Task: estimate the RPBE//rev-vdW-DF2 result for the reaction NH3* → NH2* + H* on Mo(321) precovered with 1.2 C6H6 per nm² (1.67 nm² cell) (remark: any barrier to entering the layer is left out).
Answer: transition-state energy relative to the gas-phase reactant 0.06 eV

Task: estimate the RPBE//rev-vdW-DF2 result for the reaction Rh(MeCp)(chd)* → Rh(MeCp)* + chd* on Rh(111) precovered with 5.7 NH per nm² (1.57 nm² cell, chd: 1,3-cyclohexadiene) (remark: DFT didn't follow the whole path).
Answer: transition-state energy relative to the gas-phase reactant 1.88 eV

Q: What does rev-vdW-DF2 give for the reaction AlH3(N(CH3)3)* → AlH3* + N(CH3)3* on Al-terminated γ-TiAl(110) precovered with 7.3 Br per nm² (in-plane cell area 1.37 nm²) (remark: this method missed its lab check on clean surfaces' barriers; the layer has a lower arrangement that the search missed; the barrier may be too high, as the path starts above the reactants' lowest state; the saddle has no imaginary mode on a rigid slab; the surface itself rearranges; counts from the reactant's rearranged layer; the top may be too high, as its layer is in a higher form than the reactant's; may include a further rebuilding of the surface; any barrier to entering the layer is left out)?
A: The transition-state energy relative to the gas-phase reactant is -0.91 eV.

Task: estimate the RPBE//rev-vdW-DF2 result for dissociation of adsorbed SiH₂I₂ into SiHI₂* and H* on Si-terminated Mo₃Si(110) bearing 3.7 N(CH₃)₂ per nm² (in-plane cell area 1.35 nm²) (remark: the layer rearranges into a higher form than its reference, and a lower one may exist; the search may have missed a lower arrangement of the layer; any barrier to entering the layer is left out).
Answer: transition-state energy relative to the gas-phase reactant 0.79 eV

Q: What does optB88-vdW//rev-vdW-DF2 give for (CH₃)₃CNH₂* → CH₃C(CH₂)(CH₃)NH₂* + H* on ethylbenzene-precovered Ru(0001) (1.3 molecules/nm²) (1.59 nm² cell, PhEt: ethylbenzene) (remark: the same calculation in rev-vdW-DF2 missed its lab check on clean surfaces' barriers; any barrier to entering the layer is left out)?
A: The transition-state energy relative to the gas-phase reactant is -0.50 eV.

Q: What does r2SCAN+rVV10//rev-vdW-DF2 give for RuCl₂(CO)₃* → RuCl(CO)₃* + Cl* on H-precovered, Al-terminated RuAl(100) (13.0 H/nm²) (in-plane cell area 1.07 nm²) (remark: the same calculation in rev-vdW-DF2 missed its lab check on clean surfaces' barriers; the layer rearranges into a higher form than its reference, and a lower one may exist; any barrier to entering the layer is left out)?
A: The transition-state energy relative to the gas-phase reactant is -4.78 eV.

Task: estimate the rev-vdW-DF2 result for the reaction SiH3N(CH3)2* → N(CH3)2* + SiH3* on Ru/Si-terminated CsCl-type RuSi(110) precovered with 12.3 O per nm² (in-plane cell area 0.97 nm²) (remark: this method missed its lab check on clean surfaces' barriers; the surface itself rearranges; counts from the reactant's rearranged layer; the top may be too high, as its layer is in a higher form than the reactant's; the search may have missed a lower arrangement of the layer; may include a further rebuilding of the surface).
Answer: transition-state energy relative to the gas-phase reactant 1.54 eV

Q: What does optB88-vdW//rev-vdW-DF2 give for H loss from SiH₃N(CH₃)₂* to form SiH₂N(CH₃)₂* and H* on the Si-terminated (112) facet of tetragonal-phase MoSi₂ already carrying 16.9 Si adatoms per nm² (in-plane cell area 1.24 nm²) (remark: the same calculation in rev-vdW-DF2 missed its lab check on clean surfaces' barriers; the layer has a lower arrangement that the search missed; the surface itself rearranges; the layer rearranges into a lower form than its reference)?
A: The transition-state energy relative to the gas-phase reactant is -0.24 eV.

Q: What does rev-vdW-DF2 give for the reaction NiCp(NO)* → Ni(Cp)* + NO* on Ni-terminated δ-Ni2Si(100) (axes b < a < c) precovered with 3.8 Cl per nm² (1.05 nm² cell) (remark: this method missed its lab check on clean surfaces' barriers; the layer rearranges into a higher form than its reference, and a lower one may exist)?
A: The transition-state energy relative to the gas-phase reactant is -1.98 eV and the ΔETS relative to the clean surface (gas-phase reference for both) is 0.35 eV.

Q: What does optB88-vdW//rev-vdW-DF2 give for the reaction Co(EtCp)2* → Co(EtCp)* + (EtCp)* on Si-terminated CoSi2(111) precovered with 5.4 Cl per nm² (in-plane cell area 1.49 nm²) (remark: the same calculation in rev-vdW-DF2 missed its lab check on clean surfaces' barriers; the saddle has no imaginary mode on a rigid slab; any barrier to entering the layer is left out; DFT didn't follow the whole path; the saddle is mainly another motion than the bond's breaking)?
A: The transition-state energy relative to the gas-phase reactant is -0.34 eV.

Task: estimate the RPBE//rev-vdW-DF2 result for Ir(acac)(CO)₂* → Ir(acac)(CO)* + CO* on Ir(211) with 4.4 Al per nm² preadsorbed (1.82 nm² cell, acac: acetylacetonate) (remark: only an estimate, as no saddle converged).
Answer: transition-state energy relative to the gas-phase reactant -0.48 eV and ΔETS relative to the clean surface (gas-phase reference for both) 1.50 eV

Q: What does optB88-vdW//rev-vdW-DF2 give for the splitting of surface-bound Si₂H₆ into adsorbed SiH₃SiH₂ and one hydrogen adatom on the silicon-terminated (112) face of tetragonal WSi₂ precovered with 8.0 chlorine atoms per square nanometer (in-plane cell area 1.24 nm²) (remark: the same calculation in rev-vdW-DF2 missed its lab check on clean surfaces' barriers; the layer has a lower arrangement that the search missed; the saddle has no imaginary mode on a rigid slab; the surface itself rearranges; may include a further rebuilding of the surface; any barrier to entering the layer is left out)?
A: The transition-state energy relative to the gas-phase reactant is 0.44 eV.

Task: estimate the rev-vdW-DF2 result for the reaction Al(N(CH3)2)3* → Al(N(CH3)2)2* + N(CH3)2* on Al-terminated θ-CuAl2(001) precovered with 21.9 Cu per nm² (in-plane cell area 1.83 nm²) (remark: this method missed its lab check on clean surfaces' barriers; the layer has a lower arrangement that the search missed; the surface itself rearranges; the layer rearranges into a lower form than its reference; the layer is metastable).
Answer: transition-state energy relative to the gas-phase reactant -2.26 eV and ΔETS relative to the clean surface (gas-phase reference for both) -0.45 eV

Q: What does RPBE//rev-vdW-DF2 give for cleavage of Si₂Cl₆* into SiCl₂SiCl₃* and Cl* on CoSi(100) with Co/Si termination and 1.9 preadsorbed Cp per nm² (in-plane cell area 1.56 nm²)?
A: The transition-state energy relative to the gas-phase reactant is 0.19 eV.

Task: estimate the RPBE//rev-vdW-DF2 result for the surface reaction Al(CH₃)₂Cl* → Al(CH₃)₂* + Cl* over NiAl(110) (Al/Ni termination) at an iPr-dad coverage of 1.2 per nm² (1.64 nm² cell, iPr-dad: 1,4-diisopropyl-1,4-diazabutadiene) (remark: the saddle has no imaginary mode on a rigid slab).
Answer: transition-state energy relative to the gas-phase reactant 0.32 eV

Q: What does r2SCAN+rVV10//rev-vdW-DF2 give for the reaction BH2F* → BH2* + F* on Pt(111) (remark: the same calculation in rev-vdW-DF2 missed its lab check; only an estimate, as no saddle converged; a reactant or product has no intact minimum)?
A: The transition-state energy relative to the gas-phase reactant is -0.14 eV.